{"compound": "CsAlSe2", "space_group": "Ama2, No. 40", "system": "(1 1 0) slab, 11.0 Å film", "method": "DFT-HSE06", "surface energy [J/m²]": 0.40}
{"compound": "Mn2Hg5", "space_group": "P4/mbm, No. 127", "system": "(1 0 0) slab, 9.7 Å film", "method": "r²SCAN+rVV10", "net magnetization [μB per atom]": 1.20}